TASK on r2SCAN+rVV10 geometries predicts that Ta-doped 2H-WS2 (P63/mmc) with 4.17% of W sites substituted (7.7×10²⁰ cm⁻³) (bulk layered structure, periodically repeated neutral impurities, r2SCAN+rVV10 lattice of the pure host, spin-orbit coupling not included) (remark: the same calculation in HSE06 missed its lab check) has a conductivity effective mass along c for the undoped host with rigid bands at the same hole concentration of 0.923 m₀ and an optical (conductivity) effective mass of holes normal to the c axis (undoped host, RBA, same carrier density) of 0.698 m₀.

HSE06 on r2SCAN geometries gives ZnO:Sb (P6_3mc, N_Sb = 8.8×10²⁰ cm⁻³, substitutional on 2.08% of the Zn sublattice) (without spin-orbit coupling, r2SCAN cell size and shape kept as before doping, periodically spaced neutral dopants, local point group 3m) (remark: this method missed its lab check; another form is close in energy, and other methods may prefer it) an electron optical mass parallel to c for the rigid-band host at equal carrier concentration of 0.408 m₀ and a m*_opt ⊥ c (undoped host, rigid bands, same n) of 0.425 m₀.

TASK on r2SCAN geometries gives P-doped SnO2 (P42/mnm, 4.17% of Sn sites substituted, 1.1×10²¹ cm⁻³) (neutral dopants arranged periodically, fixed undoped r2SCAN cell, without spin-orbit interaction) (remark: the same calculation in HSE06 missed its lab check) an electron optical mass parallel to c for the rigid-band host at equal carrier concentration of 0.366 m₀ and a m*_opt ⊥ c (undoped host, rigid bands, same n) of 0.442 m₀.

TASK on r2SCAN geometries predicts that crystalline Si3Ge (P-4m2) with 7.5×10²⁰ cm⁻³ of In impurities at 2.08% Si-site occupancy (ordered alloy, periodic array of neutral dopants, site beside 2 Si and 2 Ge, at the undoped r2SCAN lattice, site symmetry mm2, no spin-orbit coupling) (remark: the same calculation in HSE06 missed its lab check; another form is close in energy, and other methods may prefer it) has a conductivity effective mass along c for the undoped host with rigid bands at the same hole concentration of 0.314 m₀ and an optical (conductivity) effective mass of holes normal to the c axis (undoped host, RBA, same carrier density) of 0.315 m₀.